Q: What does rev-vdW-DF2 give for OH* + * → H* + O* on Al-terminated RuAl(100), with * a surface site (remark: this method missed its lab check)?
A: The reaction barrier measured from the adsorbed reactant is 0.96 eV.

Task: estimate the r²SCAN+rVV10//rev-vdW-DF2 result for the reaction AlH(CH3)2* → AlH(CH3)* + CH3* on Al/Ni-terminated NiAl(110) precovered with 8.5 CO per nm² (0.94 nm² cell) (remark: the same calculation in rev-vdW-DF2 missed its lab check on clean surfaces' barriers; the layer rearranges into a higher form than its reference, and a lower one may exist).
Answer: transition-state energy relative to the separately adsorbed products 0.19 eV

Task: estimate the LC-ωPBE-D3(BJ)/SMD//B3LYP-D4 with no outer waters and a literature proton hydration energy result for the acid ionization of [NbO(H2PO4)(OH)2(H2O)2] to [NbO(HPO4)(OH)2(H2O)]⁻ and H⁺ with loss of H2O in aqueous solution (ligand, in any protonation state: phosphate) (remark: the same calculation in ωB97M-V/SMD missed its lab check; the method's mean absolute error on like measurements is 4.1 log units).
Answer: negative base-10 logarithm of the acid dissociation constant at 25 °C 0.9

Q: What does ωB97X-D3(BJ) give for gaseous Zn(EtCp)⁻ (singlet, in loosely held pieces, anion of: (ethylcyclopentadienyl)zinc)?
A: The charge on the Zn atom from Hirshfeld population analysis (HPA) is -0.18 e.

Q: What does HSE06 (partly with r²SCAN force constants) + T-matrix and Boltzmann transport give for a Mg-on-Hf substitution (Mg_Hf) in monoclinic hafnium(IV) oxide (space group P21/c) (charge -2, no free-carrier scattering, 1e20 defects/cm³, averaged over directions) (remark: the same calculation in r2SCAN missed its lab check on dopants that give free carriers; the host's anharmonic force constants fit less well than usual)?
A: The LTC at 300 K with the defect modelled solely by its mass difference ΔM is 12.2 W/mK.

Q: What does rev-vdW-DF2//r²SCAN+rVV10 give for CH4/m-ZrO2(-111) (clean surface) (coverage 0.75 per nm², intact)?
A: The E_slab+ads − E_slab − E_ads,free is -0.22 eV.

Task: estimate the r²SCAN on r²SCAN+rVV10 geometries result for the reaction Si-CH3 + H2 → Si-H + CH4 of one molecule with one Si-CH3 bond in organosilicate glass (SiCOH) with one methyl group to each Si (modelled as Si22C22O33H66) (at one 1.85 Å bond picked for a low product, with the attacked Si bonded to 3 O and 1 C, and the leaving C to 3 H and 1 Si at angles of 110°, 110° and 113° to the bond) (remark: the same calculation in r2SCAN+rVV10 missed its lab check on reaction energies; the glass is a bond-switching model).
Answer: energy change on reaction (starting from the free gas and the empty glass, by-product lost to the gas phase, negative if energetically favoured) -0.30 eV

Task: estimate the harmonic transition-state theory on RPBE//rev-vdW-DF2 result for the reaction Al(CH3)I2* → Al(CH3)I* + I* on Al-terminated γ-TiAl(110).
Answer: log10 of the forward rate constant in s⁻¹ at 200 °C 11.9, log10 of the forward rate constant in s⁻¹ at 300 °C 12.0, log10 of the forward rate constant in s⁻¹ at 400 °C 12.0, log₁₀(k_−1/s⁻¹), reverse step, per site with θ = 1 for each reacting adsorbate, T = 300 °C 11.2 and log10 of the reaction probability per incident gas molecule at 300 °C 0.0

Task: estimate the G0W0 from r²SCAN + r²SCAN relaxation energies result for a Pt-on-Si substitution (Pt_Si) in 3C-carborundum (remark: spin-orbit coupling matters here, and is left out; less sure for a partly filled d or f shell; not converged with the cell's size; not checked against measurements).
Answer: (+/2+) double donor level above the valence band 0.81 eV

Task: estimate the PBE0-D3(BJ)//ωB97X-D3(BJ) result for electron-impact ion-pair formation from gas-phase RhCl(PF3)2 producing RhCl(PF3)⁻ and PF3⁺ (remark: not checked against measurements).
Answer: thermochemical threshold at 0 K 10.25 eV

Task: estimate the ωB97X-D3(BJ) result for gaseous PdH⁺ (singlet, cation of: palladium monohydride).
Answer: charge on the Pd atom from Hirshfeld population analysis (HPA) 0.91 e and charge on the H atom from Hirshfeld population analysis (HPA) 0.09 e

Task: estimate the DFT-HSE06 result for a B–Cu defect pair (B_Si–Cu_i) in α-quartz silicon(IV) oxide (space group P3221) (charge +1, spin 1/2, about C1 symmetry, nucleus: B with 4 O at 1.39 to 1.59 Å and 1 Cu at 2.53 Å, part of the defect, 2.53 Å from the atom with the most spin) (remark: in a test radical the isotropic part was over 25% off the all-electron value).
Answer: isotropic hyperfine parameter a for ¹¹B -2.50 MHz and ¹¹B anisotropic hyperfine constant b (A∥ = a + 2b) 1.30 MHz

Q: What does LAK + Boltzmann transport give for bcc W(110) with a single Ti adatom per supercell (114 Å² surface cell) (remark: the same calculation in r2SCAN missed its lab check; a lower electronic state was found but not used)?
A: The diffuse scattering fraction 1 - p (0 for specular scattering) is 0.423, the thickness-normalized surface resistivity contribution, Δρ·t per surface, thick film, current-direction average is 6.90 μΩ cm nm, the (ρ − ρ_bulk)·d per surface of a thick film, current parallel to [001] is 9.25 μΩ cm nm, the (ρ − ρ_bulk)·d per surface of a thick film, current parallel to [1-10] is 4.54 μΩ cm nm, the σ_d (diffuse scattering, per defect) is 44.9 Å² and the defect-induced increase in the resistivity-thickness product, scaled to a defect density of 1 nm⁻² is 7.32 μΩ cm nm.

Q: What does HSE06-D3(BJ)//r²SCAN+rVV10 give for the reaction GaCl(g) → GaCl* (adsorption of a growth species) on H-covered GaN(000-1) (H on three top atoms in four, 1.05 nm² cell) (remark: not checked against measurements)?
A: The ΔE_ads (negative when energetically favorable) is -1.68 eV.

Task: estimate the ωB97M-V/SMD//B3LYP-D4 result for the cleavage of the Si–Si bond in the Si cluster model SiH(OH)2-SiH3 by HF in water (3 further explicit waters, etchant at 1 mol/L, associative path) (remark: this method missed its lab check; the change with temperature is unreliable).
Answer: Gibbs free energy barrier at 80 °C (largest rise from the reactants or any preceding minimum) 77.6 kJ mol⁻¹ and lg(k/s⁻¹) per bond from Eyring theory at 80 °C and c(etchant) = 1 mol/L 1.4

Task: estimate the RPBE on r²SCAN+rVV10 geometries result for one Pd atom on free-standing monolayer 1H-MoS2 with O in place of both S atoms of one column (remark: the same calculation in r2SCAN+rVV10 missed its lab check; a site away from the opening is lower).
Answer: adsorption energy at the most stable site, relative to the isolated atom (positive = bound) 1.30 eV and ΔE_min (ref. adatom on pristine sheet) 0.22 eV

Task: estimate the PBEsol + Boltzmann transport with a constant relaxation time result for indium triphosphide (InP3) (space group R-3m) (r2SCAN structure) (remark: the same calculation in r2SCAN missed its lab check on Hall coefficients for a constant mean free path; the mean Hall coefficient's sign depends on the scattering that is assumed).
Answer: ordinary R_H (B ∥ a, B → 0, 295 K) -39.7 ×10⁻¹⁰ m³/C, ordinary Hall resistivity per unit field ρ_H/B at 295 K for weak B along c (negative for electron-like conduction) -29.8 ×10⁻¹⁰ m³/C and ordinary Hall effect (OHE) coefficient averaged over orientations at 295 K (weak field, negative for electrons) -36.4 ×10⁻¹⁰ m³/C

Task: estimate the rev-vdW-DF2 result for atomic N on the Si-terminated MnP-type RhSi(011) surface (axes b < a < c, 1.3 N atoms/nm², most stable site).
Answer: height of N relative to the top atomic plane of the clean surface 0.88 Å, distance between N and the closest Si atom 1.80 Å, distance between N and the closest Rh atom 2.21 Å and partial charge on N from Bader analysis -1.58 e

Task: estimate the PBE0-D3(BJ)//ωB97X-D3(BJ) result for the gas-phase dissociative ionization e⁻ + GaMe(OMe) → Ga(OMe) + CH3⁺ + 2 e⁻ (remark: not checked against measurements).
Answer: thermochemical threshold at 0 K 10.93 eV

Task: estimate the RPBE//rev-vdW-DF2 result for the Rh(CH3)Cl2* fragmentation step giving RhCl2* + CH3* on a RhAl(110) slab with an Al/Rh mixed termination (remark: this method puts whole depositions too far uphill).
Answer: ΔE of reaction with adsorbates at infinite separation -0.15 eV

Q: What does transition-state theory on rev-vdW-DF2//r²SCAN+rVV10 give for the reaction Hf(OtBu)4 → C16H35HfO4* + H* (by C-H scission; Hf(OtBu)4 = tetrakis(tert-butoxo)hafnium) at a full inhibitor layer of ethanol (bound by EtOH → C2H5O* + ½ H2; 5.7 per nm²) on bare Ru(0001) (1.57 nm² cell, gas at 10 Pa) (remark: not checked against measurements; the inhibitors move aside, over an unknown barrier; with estimated vibrations)?
A: The Arrhenius parameter E_a for the rate constant from the adsorbed state at 250 °C is 1.81 eV, the log10 of the forward rate constant from the adsorbed state (s⁻¹) at 250 °C is -6.1, the log10 of the rate constant of the reverse reaction in s⁻¹ at 250 °C is 10.3 and the log10 of the reactive sticking coefficient at 250 °C is -21.0.

Q: What does HISS give for an O vacancy in the interfacial region of orthorhombic Hf0.5Zr0.5O2(100) on amorphous SiO2 (4.5 Å into the orthorhombic Hf0.5Zr0.5O2 from interface 2, at a site bonded to 1 Hf + 2 Zr) (remark: one site in one model; shallow levels aren't counted)?
A: The favoured charge state with the Fermi level at the valence band edge of orthorhombic Hf0.5Zr0.5O2 is 2 e and the equilibrium defect charge state for E_F at the orthorhombic Hf0.5Zr0.5O2 CBM is -2 e.

Q: What does DFT-r2SCAN give for a Ga atom (bonded to 4 O; 2.34 Å from the defect) at interstitial H (charge +1; as a hydroxyl; nearest metals Ga at 2.3 Å, Zn at 2.5 Å, In at 2.6 Å, Ga at 2.8 Å and Zn at 3.4 Å) in low-density a-InGaZnO4 model with ρ = 5.24 g·cm⁻³ (remark: not checked against measurements; a learned potential made the glass; includes a lasting rearrangement of the glass; without the cell's charged background, about 0.2 eV higher per unit of positive charge; with the core hole its sign may differ)?
A: The Ga 1s BE shift (initial state only) vs. mean Ga BE of the defect-free film is 0.44 eV and the Ga 1s binding energy shift without final-state effects, relative to the same atom in the absence of the defect is 0.32 eV.

Task: estimate the DFT-HSE06 result for a Si-on-Ge substitution (Si_Ge) in alpha-quartz germanium(IV) oxide (space group P3121) (in its lowest form at each charge) (remark: not checked against measurements).
Answer: change in defect formation energy at -1.5% volumetric strain under hydrostatic deformation, charge state 0 -13 meV, change in defect formation energy at +1.5% volumetric strain under hydrostatic deformation, charge state 0 12 meV, formation energy at -2% (001) biaxial strain relative to the unstrained crystal, q = 0 -11 meV, formation energy at +2% (001) biaxial strain relative to the unstrained crystal, q = 0 13 meV, ΔE_form (-1% strain, uniaxial stress ∥ [100], q = 0, most stable orientation) -4 meV and ΔE_form (+1% strain, uniaxial stress ∥ [100], q = 0, most stable orientation) -2 meV